Calculated properties

We ran r2SCAN+rVV10 on zinc-blende-type GaN alloyed with Zn and Hf at cation fractions of 25% and 25%, respectively (fully relaxed Ga₂₄Zn₁₂Hf₁₂N₄₈ supercell, one special quasi-random structure) and found that its average effective coordination number of N is 3.9 and its average bond length of N is 1.997 Å.

We ran r2SCAN+rVV10 on wurtzite-structure AlN containing 16.7 at.% magnesium and 16.7 at.% hafnium relative to total cations (fully relaxed Al₃₂Mg₈Hf₈N₄₈ supercell, one special quasi-random structure) and found that its average effective coordination number of N is 3.8 and its average bond length of N is 1.940 Å.

We ran r2SCAN+rVV10 on Mg/Ti co-substituted GaN in the layered hexagonal phase, kept flat, with cation-site fractions of 25% and 25%, respectively (fully relaxed Ga₂₄Mg₁₂Ti₁₂N₄₈ supercell, one special quasi-random structure) and found that its average effective coordination number of N is 4.3 and its average bond length of N is 2.013 Å.

When Ga-doped wurtzite Al₀.₇₅Sc₀.₂₅N with Ga on 8.33% of cation sites (fully relaxed Al₃₂Sc₁₂Ga₄N₄₈ supercell, one special quasi-random structure) is calculated with r2SCAN+rVV10, the average effective coordination number of N is 3.8 and the average bond length of N is 1.934 Å.

When La-doped wurtzite Al₀.₇₅Sc₀.₂₅N with La on 16.7% of cation sites ((0001) film, -1% biaxial strain, one Al₂₈Sc₁₂La₈N₄₈ SQS) is calculated with r2SCAN+rVV10, the average effective coordination number of N is 3.4 and the average bond length of N is 1.964 Å.

We ran r2SCAN+rVV10 on rocksalt-structured Al₀.₆₇Sc₀.₃₃N with substitutional Gd at a cation fraction of 8.33% (fully relaxed Al₂₈Sc₁₆Gd₄N₄₈ supercell, one special quasi-random structure) and found that its average effective coordination number of N is 5.5 and its average bond length of N is 2.124 Å.

We ran r2SCAN+rVV10 on rock salt GaN with Ca on 12.5% of the cation sites and Hf on 12.5% of the cation sites (stress-free, one quasi-random Ga36Ca6Hf6N48 cell) and found that its average effective coordination number of N is 4.1 and its average bond length of N is 2.061 Å.

When La-substituted Al₀.₇₅Sc₀.₂₅N in the zinc blende structure, with a La cation site fraction of 4.17% (fully relaxed Al₃₄Sc₁₂La₂N₄₈ supercell, one special quasi-random structure) is calculated with r2SCAN+rVV10, the average effective coordination number of N is 3.7 and the average bond length of N is 1.944 Å.

We ran r2SCAN+rVV10 on germanium-doped rocksalt Al₀.₆₇Sc₀.₃₃N, dopant site fraction 6.25%, compensating cation-vacancy site fraction 2.08% (fully relaxed Al₂₈Sc₁₆Ge₃N₄₈ supercell, one special quasi-random structure) and found that its average effective coordination number of N is 5.6 and its average bond length of N is 2.092 Å.

When zinc blende Al0.67Sc0.33N with Ga on 16.7% of the cation sites (stress-free, one quasi-random Al24Sc16Ga8N48 cell) is calculated with r2SCAN+rVV10, the average effective coordination number of N is 3.8 and the average bond length of N is 1.960 Å.

When NaCl-type Al₀.₇₅Sc₀.₂₅N with zinc substituting for 8.33% of the cations and oxygen for 8.33% of the anions (fully relaxed Al₃₂Sc₁₂Zn₄N₄₄O₄ supercell, one special quasi-random structure) is calculated with r2SCAN+rVV10, the average effective coordination number of N is 5.8, the average bond length of N is 2.079 Å, the average effective coordination number of O is 5.3 and the average bond length of O is 2.090 Å.

When cation–anion codoped Pca2₁ HfO₂ (V on 6.25% of cation sites, N on 3.12% of anion sites) (fully relaxed Hf₃₀V₂O₆₂N₂ supercell, one special quasi-random structure) is calculated with r2SCAN+rVV10, the average effective coordination number of N is 1.0 and the average bond length of N is 1.642 Å.

We ran r2SCAN+rVV10 on Al₀.₇₅Sc₀.₂₅N, layered hexagonal, buckling suppressed by constraint, Ga dopant on 8.33% of cation sites (+3% biaxial strain relative to the wurtzite phase's (0001) plane, one Al₃₂Sc₁₂Ga₄N₄₈ SQS cell) and found that its average effective coordination number of N is 4.2 and its average bond length of N is 1.957 Å.

We ran r2SCAN+rVV10 on wurtzite-structure AlN containing 4.17 at.% zinc and 4.17 at.% zirconium relative to total cations (fully relaxed Al₄₄Zn₂Zr₂N₄₈ supercell, one special quasi-random structure) and found that its average effective coordination number of N is 3.9 and its average bond length of N is 1.900 Å.

When rock salt AlN with Be on 4.17% of the cation sites and Hf on 4.17% of the cation sites (stress-free, one quasi-random Al44Be2Hf2N48 cell) is calculated with r2SCAN+rVV10, the average effective coordination number of N is 5.8 and the average bond length of N is 2.018 Å.

We ran r2SCAN+rVV10 on layered hexagonal (held flat) Ga0.75Sc0.25N with B on 12.5% of the cation sites (stress-free, one quasi-random Ga30Sc12B6N48 cell) and found that its average effective coordination number of N is 2.8 and its average bond length of N is 1.812 Å.

We ran r2SCAN+rVV10 on Ga₀.₇₅Sc₀.₂₅N, layered hexagonal, buckling suppressed by constraint, Lu dopant on 2.08% of cation sites (fully relaxed Ga₃₅Sc₁₂LuN₄₈ supercell, one special quasi-random structure) and found that its average effective coordination number of N is 4.1 and its average bond length of N is 2.022 Å.

When Al₀.₆₇Sc₀.₃₃N, layered hexagonal, buckling suppressed by constraint, Y dopant on 2.08% of cation sites (fully relaxed Al₃₁Sc₁₆YN₄₈ supercell, one special quasi-random structure) is calculated with r2SCAN+rVV10, the average effective coordination number of N is 4.6 and the average bond length of N is 2.021 Å.

We ran r2SCAN+rVV10 on wurtzite AlN with Ca on 33.3% of the cation sites and Ta on 16.7% of the cation sites (stress-free, one quasi-random Al24Ca16Ta8N48 cell) and found that its average effective coordination number of N is 3.0 and its average bond length of N is 1.951 Å.

When wurtzite-structure AlN containing 25 at.% magnesium and 12.5 at.% tantalum relative to total cations ((0001) film, -2% biaxial strain, one Al₃₀Mg₁₂Ta₆N₄₈ SQS) is calculated with r2SCAN+rVV10, the average effective coordination number of N is 3.8 and the average bond length of N is 1.917 Å.

When wurtzite-structure AlN containing 4.17 at.% zinc and 4.17 at.% titanium relative to total cations (fully relaxed Al₄₄Zn₂Ti₂N₄₈ supercell, one special quasi-random structure) is calculated with r2SCAN+rVV10, the average effective coordination number of N is 4.0 and the average bond length of N is 1.894 Å.

We ran r2SCAN+rVV10 on the zinc-blende phase of Al₀.₆₇Sc₀.₃₃N in which calcium substitutes for 2.08% of the cations and oxygen for 2.08% of the anions (fully relaxed Al₃₁Sc₁₆CaN₄₇O supercell, one special quasi-random structure) and found that its average effective coordination number of N is 3.8, its average bond length of N is 1.953 Å, its average effective coordination number of O is 3.4 and its average bond length of O is 1.985 Å.

We ran r2SCAN+rVV10 on wurtzite GaN with Zn on 8.33% of the cation sites and Ge on 8.33% of the cation sites (stress-free, one quasi-random Ga40Zn4Ge4N48 cell) and found that its average effective coordination number of N is 3.9 and its average bond length of N is 1.940 Å.

When wurtzite Al0.67Sc0.33N with Be on 18.8% of the cation sites and compensating vacancies on 6.25% of the N sites (stress-free, one quasi-random Al23Sc16Be9N45 cell) is calculated with r2SCAN+rVV10, the average effective coordination number of N is 3.4 and the average bond length of N is 1.882 Å.

When tetragonal (P42/nmc) HfO2 with Nb on 6.25% of the cation sites and N on 3.12% of the anion sites (stress-free, one quasi-random Hf30Nb2O62N2 cell) is calculated with r2SCAN+rVV10, the average effective coordination number of N is 2.5 and the average bond length of N is 2.012 Å.

When monoclinic (P21/c) ZrO2 with Nb on 3.12% of the cation sites and N on 1.56% of the anion sites (stress-free, one quasi-random Zr31NbO63N cell) is calculated with r2SCAN+rVV10, the average effective coordination number of N is 3.4 and the average bond length of N is 2.114 Å.

We ran r2SCAN+rVV10 on AlN in the NaCl (B1) structure containing 12.5% calcium and 12.5% titanium on the metal sites (fully relaxed Al₃₆Ca₆Ti₆N₄₈ supercell, one special quasi-random structure) and found that its average effective coordination number of N is 5.6 and its average bond length of N is 2.066 Å.

When wurtzite-structure AlN containing 25 at.% zinc and 25 at.% silicon relative to total cations (fully relaxed Al₂₄Zn₁₂Si₁₂N₄₈ supercell, one special quasi-random structure) is calculated with r2SCAN+rVV10, the average effective coordination number of N is 3.6 and the average bond length of N is 1.855 Å.

When layered hexagonal (held flat) GaN with Zn on 6.25% of the cation sites and Mo on 2.08% of the cation sites (stress-free, one quasi-random Ga44Zn3MoN48 cell) is calculated with r2SCAN+rVV10, the average effective coordination number of N is 3.5 and the average bond length of N is 1.939 Å.

When wurtzite-structure AlN containing 4.17 at.% indium and 4.17 at.% gadolinium relative to total cations (fully relaxed Al₄₄In₂Gd₂N₄₈ supercell, one special quasi-random structure) is calculated with r2SCAN+rVV10, the average effective coordination number of N is 3.8 and the average bond length of N is 1.905 Å.

We ran r2SCAN+rVV10 on Ga₀.₇₅Sc₀.₂₅N, layered hexagonal, buckling suppressed by constraint, Al dopant on 25% of cation sites (fully relaxed Ga₂₄Sc₁₂Al₁₂N₄₈ supercell, one special quasi-random structure) and found that its average effective coordination number of N is 4.3 and its average bond length of N is 2.012 Å.

When AlN in the NaCl (B1) structure containing 25% magnesium and 25% silicon on the metal sites (fully relaxed Al₂₄Mg₁₂Si₁₂N₄₈ supercell, one special quasi-random structure) is calculated with r2SCAN+rVV10, the average effective coordination number of N is 5.6 and the average bond length of N is 2.006 Å.